Simulation summary

r2SCAN+rVV10 predicts that In3IBrCl (P21/m) has an average QTAIM charge of In of 0.68 e, an average QTAIM charge of I of -0.63 e, an average QTAIM charge of Br of -0.69 e and an average QTAIM charge of Cl of -0.73 e.
DFT-r2SCAN gives TiIrPdCu (F-43m, no. 216) an average QTAIM charge of Ti of 1.60 e, an average QTAIM charge of Ir of -1.15 e, an average QTAIM charge of Pd of -0.57 e and an average QTAIM charge of Cu of 0.13 e.
DFT-r2SCAN gives NiCuAl (Cmcm, no. 63) an average QTAIM charge of Ni of -1.41 e, an average QTAIM charge of Cu of -0.44 e and an average QTAIM charge of Al of 1.85 e.
DFT-r2SCAN predicts that ScCoGe2 (Pbam, no. 55) has an average QTAIM charge of Sc of 1.51 e, an average QTAIM charge of Co of -0.26 e and an average QTAIM charge of Ge of -0.63 e.
r2SCAN+U predicts that ZnFe2AsO4 (C2/c, no. 15) has an average QTAIM charge of Zn of 1.26 e, an average QTAIM charge of Fe of 1.43 e, an average QTAIM charge of As of 1.10 e and an average QTAIM charge of O of -1.31 e.
r2SCAN+rVV10 gives Ba4Sb2SiSe11 (Cmc2_1, no. 36) an average QTAIM charge of Ba of 1.49 e, an average QTAIM charge of Sb of 0.95 e, an average QTAIM charge of Si of 2.22 e and an average QTAIM charge of Se of -0.91 e.
DFT-r2SCAN predicts that Ca3GaGe3 (Imm2, no. 44) has an average QTAIM charge of Ca of 1.36 e, an average QTAIM charge of Ga of -0.50 e and an average QTAIM charge of Ge of -1.19 e.
DFT-r2SCAN gives rhombohedral PrOF an average QTAIM charge of Pr of 2.28 e, an average QTAIM charge of O of -1.42 e and an average QTAIM charge of F of -0.86 e.
r2SCAN+rVV10 gives Tl2HgSn3Cl8 (R3m, no. 160) an average QTAIM charge of Tl of 0.74 e, an average QTAIM charge of Hg of 0.02 e, an average QTAIM charge of Sn of 1.32 e and an average QTAIM charge of Cl of -0.68 e.
r2SCAN+U+rVV10 gives SrAg2MnBr8 (P2/m, no. 10) an average QTAIM charge of Ag of 0.62 e, an average QTAIM charge of Sr of 1.58 e, an average QTAIM charge of Mn of 1.39 e and an average QTAIM charge of Br of -0.53 e.
r2SCAN+rVV10 predicts that C11H13BrO3 (C2, no. 5) has an average QTAIM charge of C of 0.22 e, an average QTAIM charge of H of 0.10 e, an average QTAIM charge of O of -1.20 e and an average QTAIM charge of Br of -0.09 e.
r2SCAN+rVV10 gives Pd5TeSe12 (C2/m, no. 12) an average QTAIM charge of Pd of 0.30 e, an average QTAIM charge of Te of 0.89 e and an average QTAIM charge of Se of -0.20 e.